DFT results

Formula & Symmetry & Theory & Remark & Result \\
\hline
GaPt$_2$Ba$_2$ & C2/c & r²SCAN & - & elastic stiffness constant C$_{46}$ 3.9 GPa \\
trigonal BaSi2 & P-3m1 & r²SCAN & - & avg. Bader charge (Ba) 1.14 e; avg. Bader charge (Si) -0.57 e \\
wolframite-type magnesium molybdate & P2/c & r²SCAN & elastically unstable & elastic stiffness constant C$_{44}$ 52.0 GPa; elastic stiffness constant C$_{55}$ 89.3 GPa; elastic stiffness constant C$_{66}$ 23.9 GPa; elastic stiffness constant C$_{15}$ 10.5 GPa; elastic stiffness constant C$_{25}$ -6.6 GPa; elastic stiffness constant C$_{35}$ 22.4 GPa \\
AuLaO$_3$ & Pbcm & r²SCAN & - & electron DOS effective mass 11 m_e; N$_C$ (300 K) 9.1e+20 cm⁻³; energy separation to the next conduction band 0.00 eV; effective mass of holes 1.9 m_e; valence band DOS mass 5.1 m_e; VB effective density of states at 300 K 2.9e+20 cm⁻³ \\
AlAgAu$_2$ & Imm2 & r²SCAN & - & D(E$_F$) with spin-orbit interaction 0.22 per eV per atom \\
Cu$_2$KCs$_2$Br$_6$ & C2/m & r²SCAN+rVV10 & - & formation energy per atom -1.26 eV per atom \\
PuTbPBr$_2$ & P3m1 & HSE06 & 4f levels left out & theoretical band gap 0.00 eV \\
Sr$_4$SiAs$_4$ & P$\bar{4}$3n & HSE06 & - & theoretical smallest direct gap 1.73 eV; theoretical band gap including spin-orbit coupling 1.64 eV \\
MnAl2Te4 & I-42m & r²SCAN+rVV10 shifted to the HSE06 gap & - & refractive index in the long-wavelength limit 2.66; optical dielectric constant 7.06; refractive index at 589 nm 2.94; optical anisotropy Δn in the long-wavelength limit 0.034; birefringence (λ = 589 nm) 0.067; optical absorption edge at 1 μm⁻¹ (direct transitions only) 2.38 eV \\
In$_4$AuAg$_3$Ba$_2$ & P$\bar{4}$m2 & r²SCAN & - & g(E$_F$) 0.56 per eV per atom \\
TbSeO$_3$Cl & Pnma & HSE06 & 4f levels left out & theoretical band gap 6.04 eV \\
LiBaNpF8 & P1 & r²SCAN+U & - & saturation magnetisation μ_0M_s 0.14 T \\
SrMg4Ga & Cmcm & r²SCAN & - & g(E$_F$) 0.50 per eV per atom \\
SnIr$_4$Sr$_2$Sb$_3$ & P$\bar{4}$m2 & r²SCAN & - & number of electrons in occupied 5d states per Ir atom 8.3; iridium 5d band centre (filled states only, Fermi level at zero) -2.84 eV; number of electrons in occupied 5s states per Sn atom 1.4; tin 5s band centre (filled states only, Fermi level at zero) -8.00 eV; number of electrons in occupied 5p states per Sn atom 2.8; tin 5p band centre (filled states only, Fermi level at zero) -3.67 eV \\
CdInSbTe & R3m & r²SCAN+rVV10 shifted to the HSE06 gap & - & theoretical E$_{onset}$ − E$_g$ 0.08 eV; optical absorption edge at 10 μm⁻¹ (direct transitions only) 2.00 eV; direct absorption coefficient at 589 nm 11 per μm; ideal PCE at 0.5 μm absorber thickness (direct transitions only) 24.6 % \\
La$_3$As$_2$O & Pnma & r²SCAN+rVV10 & - & volume per atom 25.8 A^3/atom \\